First-principles data

crystal  space group  method  result
Ti2GeH  I4/mcm  r2SCAN  magnitude of C_Q(Ge) 61.3 MHz; Ge NQR frequency ν_NQR (highest line) 10.2 MHz; electric field gradient V_zz at H 0.30 ×10²¹ V/m²; asymmetry parameter η of the H EFG tensor 0.00; magnitude of C_Q(H) 0.021 MHz; H NQR frequency ν_NQR (highest line) 0.015 MHz
Ni5Zn2AlB2  No. 127  r2SCAN  magnitude of C_Q(Al) 0.257 MHz; Al NQR frequency ν_NQR (highest line) 0.077 MHz; electric field gradient V_zz at B -0.64 ×10²¹ V/m²; asymmetry parameter η of the B EFG tensor 0.59; magnitude of C_Q(B) 0.627 MHz; B NQR frequency ν_NQR (highest line) 0.332 MHz
NbPd2Au6  No. 12  r2SCAN  magnitude of C_Q(Pd) 74.8 MHz; Pd NQR frequency ν_NQR (highest line) 21.3 MHz
Ti2Ta2Rh  No. 139  r2SCAN  magnitude of C_Q(Ta) 1251 MHz; Ta NQR frequency ν_NQR (highest line) 268 MHz; electric field gradient V_zz at Rh -7.06 ×10²¹ V/m²; asymmetry parameter η of the Rh EFG tensor 0.00
lithium hexafluorohafnate  No. 162  r2SCAN  magnitude of C_Q(Hf) 407 MHz; Hf NQR frequency ν_NQR (highest line) 87.2 MHz; electric field gradient V_zz at F 4.33 ×10²¹ V/m²; asymmetry parameter η of the F EFG tensor 0.49
CmHBr2  No. 194  r2SCAN+rVV10  magnitude of C_Q(Br) 25.7 MHz; Br NQR frequency ν_NQR (highest line) 12.8 MHz
cesium hexafluorohafnate  No. 164  r2SCAN  magnitude of C_Q(Hf) 769 MHz; Hf NQR frequency ν_NQR (highest line) 165 MHz; electric field gradient V_zz at F 2.66 ×10²¹ V/m²; asymmetry parameter η of the F EFG tensor 0.24
CaPdCuZn  No. 160  r2SCAN  magnitude of C_Q(Pd) 132 MHz; Pd NQR frequency ν_NQR (highest line) 39.5 MHz; electric field gradient V_zz at Cu 5.77 ×10²¹ V/m²; asymmetry parameter η of the Cu EFG tensor 0.00; magnitude of C_Q(Cu) 30.7 MHz; Cu NQR frequency ν_NQR (highest line) 15.3 MHz
NaLi3FeH6  R-3m  r2SCAN  magnitude of C_Q(Li) 0.343 MHz; Li NQR frequency ν_NQR (highest line) 0.174 MHz; electric field gradient V_zz at Fe -0.36 ×10²¹ V/m²; asymmetry parameter η of the Fe EFG tensor 0.00; electric field gradient V_zz at H 0.75 ×10²¹ V/m²; asymmetry parameter η of the H EFG tensor 0.31
Cu2HfAl  No. 194  r2SCAN  magnitude of C_Q(Hf) 675 MHz; Hf NQR frequency ν_NQR (highest line) 145 MHz; electric field gradient V_zz at Al 2.67 ×10²¹ V/m²; asymmetry parameter η of the Al EFG tensor 0.00; magnitude of C_Q(Al) 9.47 MHz; Al NQR frequency ν_NQR (highest line) 2.84 MHz
LaPtCuGa5  No. 44  r2SCAN  magnitude of C_Q(Cu) 10.3 MHz; Cu NQR frequency ν_NQR (highest line) 5.14 MHz
MnNi2Au  No. 123  r2SCAN  magnitude of C_Q(Ni) 6.54 MHz; Ni NQR frequency ν_NQR (highest line) 3.56 MHz
SrNiHfS3  No. 11  r2SCAN  magnitude of C_Q(Ni) 8.09 MHz; Ni NQR frequency ν_NQR (highest line) 4.05 MHz; electric field gradient V_zz at Hf -9.49 ×10²¹ V/m²; asymmetry parameter η of the Hf EFG tensor 0.81; magnitude of C_Q(Hf) 773 MHz; Hf NQR frequency ν_NQR (highest line) 154 MHz
Ba2CuTeO6  No. 139  r2SCAN  magnitude of C_Q(Cu) 87.9 MHz; Cu NQR frequency ν_NQR (highest line) 43.9 MHz; electric field gradient V_zz at Te -12.6 ×10²¹ V/m²; asymmetry parameter η of the Te EFG tensor 0.00
CaBi2TcO6  P21/c  r2SCAN  magnitude of C_Q(Bi) 159 MHz; Bi NQR frequency ν_NQR (highest line) 26.0 MHz; electric field gradient V_zz at Tc 2.46 ×10²¹ V/m²; asymmetry parameter η of the Tc EFG tensor 0.64; magnitude of C_Q(Tc) 7.68 MHz; Tc NQR frequency ν_NQR (highest line) 1.24 MHz
MnNiAl2  No. 123  r2SCAN  magnitude of C_Q(Ni) 5.43 MHz; Ni NQR frequency ν_NQR (highest line) 2.72 MHz; electric field gradient V_zz at Al -0.39 ×10²¹ V/m²; asymmetry parameter η of the Al EFG tensor 0.00; magnitude of C_Q(Al) 1.37 MHz; Al NQR frequency ν_NQR (highest line) 0.410 MHz
Ti2Cr2C3  C2/m  r2SCAN  magnitude of C_Q(Cr) 17.6 MHz; Cr NQR frequency ν_NQR (highest line) 8.89 MHz
K3HBr2  P-3m1  r2SCAN+rVV10  magnitude of C_Q(Br) 17.8 MHz; Br NQR frequency ν_NQR (highest line) 8.91 MHz
Ca3Hf2ZrP6  C2/m  r2SCAN  magnitude of C_Q(Zr) 7.16 MHz; Zr NQR frequency ν_NQR (highest line) 2.15 MHz
Sc2ZrCo  No. 63  r2SCAN  magnitude of C_Q(Zr) 11.6 MHz; Zr NQR frequency ν_NQR (highest line) 3.12 MHz; electric field gradient V_zz at Co 7.00 ×10²¹ V/m²; asymmetry parameter η of the Co EFG tensor 0.95; magnitude of C_Q(Co) 71.1 MHz; Co NQR frequency ν_NQR (highest line) 13.7 MHz
HfNb2Zn6  R-3m  r2SCAN  magnitude of C_Q(Nb) 146 MHz; Nb NQR frequency ν_NQR (highest line) 24.3 MHz; electric field gradient V_zz at Zn 4.10 ×10²¹ V/m²; asymmetry parameter η of the Zn EFG tensor 0.14; magnitude of C_Q(Zn) 12.1 MHz; Zn NQR frequency ν_NQR (highest line) 3.61 MHz
Sc2PtCu2  No. 71  r2SCAN  magnitude of C_Q(Cu) 48.0 MHz; Cu NQR frequency ν_NQR (highest line) 24.4 MHz
BaB2S3O13  Pnma  r2SCAN  magnitude of C_Q(B) 0.717 MHz; B NQR frequency ν_NQR (highest line) 0.365 MHz
perovskite manganese titanate  -  r2SCAN+U  magnitude of C_Q(Ti) 8.50 MHz; Ti NQR frequency ν_NQR (highest line) 1.82 MHz
Ca2HfMoO6  P21/c  r2SCAN+U  magnitude of C_Q(Hf) 1041 MHz; Hf NQR frequency ν_NQR (highest line) 216 MHz; electric field gradient V_zz at Mo -12.8 ×10²¹ V/m²; asymmetry parameter η of the Mo EFG tensor 0.20; magnitude of C_Q(Mo) 6.82 MHz; Mo NQR frequency ν_NQR (highest line) 2.03 MHz
FrSnSbTe3  No. 11  r2SCAN+rVV10  magnitude of C_Q(Sb) 29.2 MHz; Sb NQR frequency ν_NQR (highest line) 8.20 MHz
Ca2LaPd9  No. 166  r2SCAN  magnitude of C_Q(La) 57.2 MHz; La NQR frequency ν_NQR (highest line) 12.3 MHz
BaAuZn2Ga  No. 44  r2SCAN  magnitude of C_Q(Ga) 10.5 MHz; Ga NQR frequency ν_NQR (highest line) 5.26 MHz
chalcopyrite CdSnSb2  -  r2SCAN+rVV10  magnitude of C_Q(Sb) 324 MHz; Sb NQR frequency ν_NQR (highest line) 90.3 MHz
HfTi2P  No. 63  r2SCAN  magnitude of C_Q(Ti) 10.9 MHz; Ti NQR frequency ν_NQR (highest line) 2.16 MHz; electric field gradient V_zz at P 1.27 ×10²¹ V/m²; asymmetry parameter η of the P EFG tensor 0.66
CoRuF6  No. 148  r2SCAN+U  magnitude of C_Q(Ru) 268 MHz; Ru NQR frequency ν_NQR (highest line) 80.3 MHz; electric field gradient V_zz at F 15.3 ×10²¹ V/m²; asymmetry parameter η of the F EFG tensor 0.08
CsNaB2Cl8  No. 147  r2SCAN+rVV10  magnitude of C_Q(Na) 0.104 MHz; Na NQR frequency ν_NQR (highest line) 0.052 MHz; electric field gradient V_zz at B -0.081 ×10²¹ V/m²; asymmetry parameter η of the B EFG tensor 0.00; magnitude of C_Q(B) 0.080 MHz; B NQR frequency ν_NQR (highest line) 0.040 MHz